Computed values

According to HSE06 (with r2SCAN's spin-orbit coupling added), trigonal HgAsO3 (P-31m, #162) (gap: HSE06, wavelength: 589, thickness: 500) has a bandgap calculated with spin–orbit coupling (SOC) of 2.54 eV and a calculated difference between the minimum direct and fundamental band gaps including spin–orbit coupling of 0.32 eV.
At the HSE06 level, RbK3Nb3SbO12 (R3m) shows a bandgap calculated with spin–orbit coupling (SOC) of 3.89 eV.
According to HSE06 (with r2SCAN's spin-orbit coupling added), LiZnSb (F-43m) (gap: HSE06, wavelength: 2000, thickness: 500) has a bandgap calculated with spin–orbit coupling (SOC) of 0.96 eV and a calculated difference between the minimum direct and fundamental band gaps including spin–orbit coupling of 0.53 eV.
According to HSE06, monoclinic SnTi3Zn8O16 (Pm, #6) has a bandgap calculated with spin–orbit coupling (SOC) of 3.43 eV.
According to HSE06, tetragonal Ta2AuCu5Se8 (P-42m, #111) has a bandgap calculated with spin–orbit coupling (SOC) of 2.13 eV.
At the r2SCAN's bands with HSE06+D3's correction to the gap (with spin-orbit coupling) level, tetragonal CaHI (P4/nmm, #129) shows a bandgap calculated with spin–orbit coupling (SOC) of 3.74 eV.
According to derived from HSE06 and from r2SCAN's bands fitted to HSE06's (with spin-orbit coupling), CsCuO2 (Cmcm) has a bandgap calculated with spin–orbit coupling (SOC) of 3.06 eV.
According to HSE06 (with r2SCAN's spin-orbit coupling added), monoclinic Zn6Ge3Se5S7 (Cm, #8) (gap: HSE06, wavelength: 589, thickness: 500) has a bandgap calculated with spin–orbit coupling (SOC) of 3.06 eV and a calculated difference between the minimum direct and fundamental band gaps including spin–orbit coupling of 0.00 eV.
According to derived from HSE06 and from r2SCAN's bands fitted to HSE06's (with spin-orbit coupling), hexagonal HgMgO2 (P63/mmc, #194) (temperature: 300, bands: hse06, carriers: holes, doping: 19) has a bandgap calculated with spin–orbit coupling (SOC) of 3.16 eV.
According to r2SCAN's bands with HSE06's correction to the gap (with spin-orbit coupling), CdBeGeSe4 (I-4) (temperature: 300, carriers: holes, doping: 19) has a bandgap calculated with spin–orbit coupling (SOC) of 2.66 eV.
At the derived from HSE06 and from r2SCAN's bands fitted to HSE06's (with spin-orbit coupling) level, tetragonal Cu2SrO2 (I41/amd, #141) (temperature: 300, bands: hse06, carriers: holes, doping: 19) shows a bandgap calculated with spin–orbit coupling (SOC) of 3.13 eV. In the lab, it shows a band gap of 3.3 eV (298 K).
According to r2SCAN's bands with HSE06's correction to the gap (with spin-orbit coupling), CuAu-ordered CuAlSe2 (P-4m2) (temperature: 300, carriers: holes, doping: 19) has a bandgap calculated with spin–orbit coupling (SOC) of 1.87 eV. When CuAlSe2 (chalcopyrite, I-42d) is measured, the band gap is 2.7 eV (298 K).
At the derived from HSE06 and from r2SCAN's bands fitted to HSE06's (with spin-orbit coupling) level, Bi3Se2S2Cl (C2/m) shows a bandgap calculated with spin–orbit coupling (SOC) of 0.44 eV.
At the derived from HSE06 and from r2SCAN's bands with HSE06's correction to the gap (with spin-orbit coupling) level, rock-salt AgCl (Fm-3m) (temperature: 300, carriers: holes, doping: 19) shows a bandgap calculated with spin–orbit coupling (SOC) of 2.36 eV. Measurements on it find a band gap of 3.2 eV (298 K).
At the derived from HSE06 and from r2SCAN's bands fitted to HSE06's (with spin-orbit coupling) level, defect chalcopyrite Ga2ZnTe4 (temperature: 300, bands: hse06, carriers: electrons, doping: 19) shows a bandgap calculated with spin–orbit coupling (SOC) of 1.52 eV. In the lab, it shows a band gap of 1.35 eV (defect chalcopyrite, 298 K, structure assignment uncertain).
At the derived from HSE06 and from r2SCAN's bands fitted to HSE06's (with spin-orbit coupling) level, tetragonal Zn4HgTe5 (I-4, #82) (temperature: 300, bands: hse06, carriers: electrons, doping: 19) shows a bandgap calculated with spin–orbit coupling (SOC) of 1.48 eV.